Q: What does HSEsol give for K3BiSe4 (space group Cmmm) (remark: doubtful)?
A: The mean density of states in a window of roughly ±0.2 eV centred on E_F is 0.280 states/eV per atom.

Task: estimate the r2SCAN+SOC result for CaLu2SbN (space group P4/mmm) (cell parameters taken from CaLa2SbN).
Answer: mean density of states in a window of roughly ±0.2 eV centred on E_F 0.879 states/eV per atom

Q: What does HSE06 give for Ru2ZrN (space group Cmmm)?
A: The mean density of states in a window of roughly ±0.2 eV centred on E_F is 0.486 states/eV per atom.

Q: What does r2SCAN give for CSi3 (space group P3m1)?
A: The mean density of states in a window of roughly ±0.2 eV centred on E_F is 0.182 states/eV per atom and the Fermi-surface average of v_F is 4.880 10⁵ m/s.

Task: estimate the AM05+SOC result for IrRh2Al3 (space group P4/mmm).
Answer: mean density of states in a window of roughly ±0.2 eV centred on E_F 0.273 states/eV per atom

Q: What does vdW-DF-cx give for Fe2Co3Sn (space group P-3m1) (on the lattice of Fe2Co3Ge)?
A: The mean density of states in a window of roughly ±0.2 eV centred on E_F is 1.258 states/eV per atom, the spin polarization P close to the Fermi level is -72.02 % and the maximum atom-resolved spin moment is 2.684 Bohr magnetons.

Q: What does HSE06 give for VRu3 (space group Pm-3m)?
A: The mean density of states in a window of roughly ±0.2 eV centred on E_F is 0.870 states/eV per atom and the Fermi-surface average of v_F is 5.583 10⁵ m/s.

Q: What does HSE06 give for NbPt (space group Pmma)?
A: The mean density of states in a window of roughly ±0.2 eV centred on E_F is 0.612 states/eV per atom and the Fermi-surface average of v_F is 5.037 10⁵ m/s.

Q: What does r2SCAN give for Au3Li (space group P4/mmm) (cell parameters taken from Au3Zn)?
A: The mean density of states in a window of roughly ±0.2 eV centred on E_F is 0.276 states/eV per atom, the intraband plasma frequency ω_p (isotropic average) is 7.711 eV, the ab-plane unscreened plasma frequency is 7.516 eV, the intraband plasma energy for polarisation parallel to the c axis is 8.086 eV, the bulk resistivity × MFP, directional mean is 9.942 10⁻¹⁶ Ω m² and the in-plane ρλ product is 10.12 10⁻¹⁶ Ω m².

Q: What does GFN1-xTB (tight binding) give for Ge4SnC3 (space group P3m1)?
A: The mean density of states in a window of roughly ±0.2 eV centred on E_F is 0.133 states/eV per atom, the Voigt–Reuss–Hill shear modulus is 44.64 GPa, the isotropic Young's modulus in the Voigt–Reuss–Hill (VRH) scheme is 117.7 GPa, the elastic constant C11 is 164.3 GPa, the elastic constant C12 is 71.51 GPa and the elastic constant C13 is 66.97 GPa.

Q: What does r2SCAN give for LaPdSn (space group P-6m2)?
A: The mean density of states in a window of roughly ±0.2 eV centred on E_F is 0.435 states/eV per atom, the Fermi-surface average of v_F is 4.997 10⁵ m/s, the intraband plasma frequency ω_p (isotropic average) is 3.644 eV, the ab-plane unscreened plasma frequency is 3.096 eV, the intraband plasma energy for polarisation parallel to the c axis is 4.545 eV and the bulk resistivity × MFP, directional mean is 21.43 10⁻¹⁶ Ω m².

Task: estimate the r2SCAN result for RhLiCu4 (space group F-43m).
Answer: mean density of states in a window of roughly ±0.2 eV centred on E_F 0.358 states/eV per atom, intraband plasma frequency ω_p (isotropic average) 4.001 eV and bulk resistivity × MFP, directional mean 14.66 10⁻¹⁶ Ω m²